DFT results

1. Zr₂Fe₃NaO₉ [P3̄c1]: r2SCAN, by a search for non-collinear orders net magnetisation with non-collinear spins allowed 0.00 μB per formula unit
2. Rh₄FeCu₃O₉ [P6̄m2]: r2SCAN+U, by a search for non-collinear orders net magnetisation with non-collinear spins allowed 0.00 μB per formula unit
3. FeAl3N4 [P-42m]: r2SCAN, by a search for non-collinear orders net magnetisation with non-collinear spins allowed 0.24 μB per formula unit
4. BaGeIrO₆ [P312]: r2SCAN, by a search for non-collinear orders net magnetisation with non-collinear spins allowed 0.00 μB per formula unit